Mo2Gd5O12 (space group C2/m)
functional: PBE
net spin moment: 0.0 Bohr magnetons per atom

W4K3O12 (space group P4/mmm)
functional: PBEsol
net spin moment: 0.0 Bohr magnetons per atom

B3O4Cl (space group Cmc21)
functional: r2SCAN
net spin moment: 0.0 Bohr magnetons per atom

RhYGe2 (space group Immm)
functional: r2SCAN
net spin moment: 0.0 Bohr magnetons per atom

Na3LaBi2 (space group P-3m1)
functional: r2SCAN
net spin moment: 0.0 Bohr magnetons per atom

CoFe3ZrP2 (space group R3m)
functional: r2SCAN
net spin moment: 0.0 Bohr magnetons per atom

Ir6Mn7 (space group I4/mmm)
functional: r2SCAN
net spin moment: 0.0 Bohr magnetons per atom

PbCuSc (space group F-43m)
functional: r2SCAN
net spin moment: 0.0 Bohr magnetons per atom

Fe2CoSe4 (space group Cmcm)
functional: r2SCAN
net spin moment: 0.0 Bohr magnetons per atom

Al3TlTe5 (space group P21/m)
functional: r²SCAN+rVV10
net spin moment: 0.0 Bohr magnetons per atom

YZrCo4Sn2 (space group P4/mmm)
functional: r2SCAN
net spin moment: 0.0 Bohr magnetons per atom

AgRb2AsS4 (space group P-1)
functional: r²SCAN+rVV10
net spin moment: 0.0 Bohr magnetons per atom